LiSnSi3P4 (space group C2/m) | r2SCAN+rVV10 | calculated density 2.98 g/cm^3 | decomposition energy ΔE_d (compound minus competing phases) 23 meV per atom | cohesive energy of the solid 4.01 eV atom⁻¹
CsRbTaVN4 (space group I-4) | r²SCAN | calculated density 5.49 g/cm^3 | cohesive energy of the solid 5.17 eV atom⁻¹
K2Ba4Ni5TeO18 (space group P-3m1) | r2SCAN+U | calculated density 5.42 g/cm^3 | decomposition energy ΔE_d (compound minus competing phases) 43 meV per atom
Ba3Hf2O7 (space group I4/mmm) | r²SCAN | calculated density 7.70 g/cm^3 | decomposition energy ΔE_d (compound minus competing phases) -1 meV per atom | cohesive energy of the solid 6.75 eV atom⁻¹
MgNi4Zn5Ge2 (space group Imma) | r2SCAN+rVV10 | calculated density 7.71 g/cm^3 | decomposition energy ΔE_d (compound minus competing phases) 23 meV per atom | cohesive energy of the solid 3.41 eV atom⁻¹ | DOS at E_F 0.32 per eV per atom
Ta37Se30 (space group Pm) | r2SCAN+rVV10 | calculated density 11.09 g/cm^3 | decomposition energy ΔE_d (compound minus competing phases) 33 meV per atom | cohesive energy of the solid 6.47 eV atom⁻¹
Ti2Si2Se (space group P4/nmm) | r²SCAN | calculated density 4.48 g/cm^3 | decomposition energy ΔE_d (compound minus competing phases) 298 meV per atom | cohesive energy of the solid 4.82 eV atom⁻¹ | DOS at E_F 0.41 per eV per atom
Nd2GeS (space group C2/c) | r2SCAN+rVV10 | calculated density 6.28 g/cm^3 | decomposition energy ΔE_d (compound minus competing phases) 19 meV per atom | DOS at E_F 0.21 per eV per atom
Zn4GeTe5 (space group P3m1) | r2SCAN+rVV10 | calculated density 5.75 g/cm^3 | decomposition energy ΔE_d (compound minus competing phases) 28 meV per atom | cohesive energy of the solid 2.74 eV atom⁻¹
Ba2TiS4 (space group Pnma) | r²SCAN | calculated density 3.83 g/cm^3 | decomposition energy ΔE_d (compound minus competing phases) -15 meV per atom | cohesive energy of the solid 5.06 eV atom⁻¹
NaMg15Hf15MoB64 (space group P6/mmm) | PBEsol | calculated density 6.87 g/cm^3 | decomposition energy ΔE_d (compound minus competing phases) 45 meV per atom | DOS at E_F 0.13 per eV per atom
NaW3C2N2 (space group P63/mmc) | r²SCAN | calculated density 12.21 g/cm^3 | decomposition energy ΔE_d (compound minus competing phases) 19 meV per atom | cohesive energy of the solid 6.59 eV atom⁻¹ | DOS at E_F 0.30 per eV per atom